Calculated properties

crystal  theory  remark  result
Cu<sub>3</sub>W–a-ZrO<sub>2</sub> interface  r2SCAN  a learned potential made the glass  work function of the metal surface exposed by separating the interface 4.16 eV; unrelaxed W<sub>sep</sub> 1.45 J/m²
Mg(0001) (P6<sub>3</sub>/mmc) grown on ZrH<sub>2</sub>(112) (I4/mmm), coincidence cell 3  r²SCAN+rVV10  -  ideal work of separation 1.51 J/m²; shortest nearest-neighbor distance across the interface 2.04 Å; Φ(Mg) − Φ(ZrH<sub>2</sub>) 0.649 eV
InGaN<sub>2</sub>(100) (Pmc2<sub>1</sub>) [wurtzite (11-20)] grown on BN(100) (F-43m)  r²SCAN+rVV10  -  ideal work of separation 2.76 J/m²; shortest nearest-neighbor distance across the interface 1.44 Å; interface dipole potential -1.06 eV
ZrO<sub>2</sub>(001) (P4<sub>2</sub>/nmc) grown on NaN<sub>3</sub>(01-12) (R-3m)  r²SCAN+rVV10  -  ideal work of separation 0.701 J/m²; shortest nearest-neighbor distance across the interface 2.27 Å; interface dipole potential 1.77 eV
KNbO<sub>3</sub>/Na<sub>0.5</sub>K<sub>0.5</sub>SbO<sub>3</sub> interface, pseudomorphic on SrTiO<sub>3</sub>(001)  a dielectric-dependent hybrid+SOC  -  VBO (KNbO3 relative to Na0.5K0.5SbO3) 0.554 eV; theoretical bandgap of KNbO<sub>3</sub> 2.98 eV; theoretical bandgap of Na0.5K0.5SbO3 2.54 eV
BeSiN<sub>2</sub>(100) (Pna2<sub>1</sub>) grown on CoO(100) (Fm-3m)  r²SCAN+rVV10  -  ideal work of separation 2.26 J/m²; shortest nearest-neighbor distance across the interface 1.66 Å; interface dipole potential 1.29 eV
SiC<sub>2</sub>N<sub>4</sub>(100) (Pn-3m) deposited on BaSe(100) (Fm-3m)  r²SCAN+rVV10 with HSE06 band edges  -  VBO (SiC<sub>2</sub>N<sub>4</sub> relative to BaSe) -1.30 eV; CBO (SiC<sub>2</sub>N<sub>4</sub> relative to BaSe) 1.59 eV
Fm-3m PbSe(110) on Pca21 ZrO2(110)  r²SCAN+rVV10  -  ideal work of separation 0.804 J/m²; shortest nearest-neighbor distance across the interface 2.33 Å; interface dipole potential 0.668 eV